DFT results

slab model of the orthorhombic Pbcn Hf0.5Zr0.5O2 (001) surface (free-standing, 6 cation layers), indices in the a, b, c = 5.0, 5.7, 5.2 Å setting, Hf/Zr alternating plane by plane, after adsorption of 1 H2O per side per 28 Å² cell; LDA on r2SCAN+rVV10 geometries (remark: not checked against measurements); formation energy relative to monoclinic P21/c bulk and gas-phase H2O at 0 K 374.7 meV per cation; ΔE_bulk of the parent phase relative to the m-phase (P21/c) 194.3 meV per cation